Calculated properties

formula, case, theory, remark, "log10 of the net rate per site in s⁻¹ at 150 °C, ignoring competing reactions", "log10 of the net rate per site in s⁻¹ at 250 °C, ignoring competing reactions", "log10 of the net rate per site in s⁻¹ at 350 °C, ignoring competing reactions", "log10 of the net rate per site in s⁻¹ at 450 °C, ignoring competing reactions"
methylated a-SiO2 (SiOCH model) with 2.8 Si-CH3 and 1.4 OH per nm², "reaction O-H* + APTES → O-Si(OEt)2(C3H8N)* + EtOH (APTES = (3-aminopropyl)triethoxysilane), A = 1.45 nm², P = 10 Pa", transition-state theory on r2SCAN+rVV10, this method missed its lab check on sticking probabilities; one patch of a glass that a learned potential made; the slab may have a lower form, -3.6, -4.0, -4.3, -4.5
amorphous HfO2 with 6.7×10¹⁴ OH/cm², "reaction OH* + iPrOH → OiPr* + H2O (iPrOH = isopropanol), A = 1.19 nm², P = 10 Pa", transition-state theory on optB88-vdW//r2SCAN+rVV10, r2SCAN+rVV10 missed its lab check on sticking probabilities; one patch of a glass that a learned potential made, 3.9, 4.2, 4.0, 3.9